KI (Fm-3m) was studied in optB88-vdW, where its hole effective mass mh* harmonically averaged over directions equals 0.956 m₀.
Within DFT-PBE, ordered InGa0.5Al0.5O3 (Cm) is found to have a hole effective mass mh* harmonically averaged over directions of 3.323 m₀.
Within DFT-PBE, BaAl2TiO6 (P4/mmm) is found to have a hole effective mass mh* harmonically averaged over directions of 1.848 m₀.
Within DFT (r2SCAN), ordered Ba0.5Sr0.5HfO3 (Imm2) (under 20 GPa pressure) is found to have a hole effective mass mh* harmonically averaged over directions of 0.777 m₀.